* monoclinic Pd8 Si1 Te2 [C2/m]: DFT (r2SCAN) mean atoms-in-molecules (AIM) charge on Pd -0.18 e, mean atoms-in-molecules (AIM) charge on Si 0.87 e, mean atoms-in-molecules (AIM) charge on Te 0.28 e
* monoclinic Rb1 Te6 [C2/c]: r2SCAN+rVV10 formation enthalpy -0.3 eV/atom
* YIrPtSi2 [P4/nmm]: DFT (r2SCAN) 11 component of the elastic stiffness tensor in Voigt notation 295 GPa, 12 component of the elastic stiffness tensor in Voigt notation 123 GPa, 13 component of the elastic stiffness tensor in Voigt notation 137 GPa, 33 component of the elastic stiffness tensor in Voigt notation 270 GPa, 44 component of the elastic stiffness tensor in Voigt notation 81.4 GPa, 66 component of the elastic stiffness tensor in Voigt notation 95.2 GPa
* monoclinic Al1 C1 K2 O7 P1 [P21/m]: r2SCAN + SOC spin splitting ΔE_VB 0.00 meV, valence-band spin-splitting constant 0.00 eV Å, energy separation of the spin-split conduction bands 0.00 meV, conduction band spin splitting parameter α_c 0.00 eV Å
* monoclinic Co1 Cr2 Ir8 [C2/m]: DFT (r2SCAN) number of electrons in occupied 3d states per Cr atom 5.0, barycentre of the filled part of the Cr 3d band referenced to the Fermi energy -2.39 eV, number of electrons in occupied 3d states per Co atom 7.6, barycentre of the filled part of the Co 3d band referenced to the Fermi energy -2.95 eV, number of electrons in occupied 5d states per Ir atom 7.9, barycentre of the filled part of the Ir 5d band referenced to the Fermi energy -3.76 eV
* tetragonal Bi1 Co1 In2 La1 [P4/mmm]: r2SCAN+rVV10 shear modulus G 26.1 GPa, Young modulus 69.6 GPa, Poisson ratio 0.33, crystallographic density D_x 8.38 g/cm³, bulk modulus (K) 69.4 GPa, universal anisotropy 1.5
* monoclinic Mn1 O3 Se1 [P21/c]: r2SCAN+U shifted to the HSE06 gap long-wavelength limit of the optical refractive index n_∞ 1.87, optical dielectric constant 3.48, n(589 nm) 1.90, long-wavelength refractive-index anisotropy 0.057, double refraction for 589 nm light 0.065, constringence 31
* monoclinic I4 In1 Na1 Rb2 [P2/m]: hybrid DFT (HSE06) calculated min. direct gap 3.53 eV, calculated band gap with SOC 3.30 eV, calculated smallest same-k valence-to-conduction gap with SOC 3.44 eV